According to DFT (r2SCAN), YCu6Si2 (space group P4/mmm) has a hyperbolic bandwidth of 0.00 eV and an average interband ε₂ between 800 and 2500 nm of 33.
According to DFT (r2SCAN), MgGa (space group I41/a) has a hyperbolic bandwidth of 0.00 eV and an average interband ε₂ between 800 and 2500 nm of 56.
At the DFT (r2SCAN) level, SrIrAgGe (space group P4/nmm) shows a hyperbolic bandwidth of 0.00 eV and an average interband ε₂ between 800 and 2500 nm of 16.
At the DFT (r2SCAN) level, MnAg2Zn4 (space group Cmmm) shows a hyperbolic bandwidth of 0.00 eV and an average interband ε₂ between 800 and 2500 nm of 34.
At the DFT (r2SCAN) level, La3Ir2Ga3 (space group Cmcm) shows a hyperbolic bandwidth of 0.00 eV and an average interband ε₂ between 800 and 2500 nm of 40.
At the DFT (r2SCAN) level, SrPtIn2 (space group Cmcm) shows a hyperbolic bandwidth of 0.00 eV and an average interband ε₂ between 800 and 2500 nm of 28.
At the DFT (r2SCAN) level, MgGe2 (space group R-3m) shows a hyperbolic bandwidth of 0.14 eV and an average interband ε₂ between 800 and 2500 nm of 5.2.
At the DFT (r2SCAN) level, MgRh3B (space group Imm2) shows a hyperbolic bandwidth of 0.00 eV and an average interband ε₂ between 800 and 2500 nm of 43.
At the DFT (r2SCAN) level, Ba2PtIn7 (space group P-4m2) shows a hyperbolic bandwidth of 0.00 eV and an average interband ε₂ between 800 and 2500 nm of 32.
According to DFT (r2SCAN), Hf2NbPd (space group P4/mmm) has a hyperbolic bandwidth of 0.00 eV and an average interband ε₂ between 800 and 2500 nm of 44.
At the DFT (r2SCAN) level, ZrNb4Mo (space group C2/m) shows a hyperbolic bandwidth of 0.00 eV and an average interband ε₂ between 800 and 2500 nm of 58.
According to DFT (r2SCAN), BaAuGa11 (space group C2/m) has a hyperbolic bandwidth of 0.00 eV and an average interband ε₂ between 800 and 2500 nm of 94.
According to DFT (r2SCAN), Pd7Ge2Sb (space group I4/mmm) has a hyperbolic bandwidth of 0.00 eV and an average interband ε₂ between 800 and 2500 nm of 31.
According to DFT (r2SCAN), LaYRhCu (space group Amm2) has a hyperbolic bandwidth of 0.00 eV and an average interband ε₂ between 800 and 2500 nm of 34.
According to DFT (r2SCAN), Mg4Al3 (space group P6/mmm) has a hyperbolic bandwidth of 0.00 eV and an average interband ε₂ between 800 and 2500 nm of 60.
At the DFT (r2SCAN) level, La4Pt (space group I4/m) shows a hyperbolic bandwidth of 0.00 eV and an average interband ε₂ between 800 and 2500 nm of 47.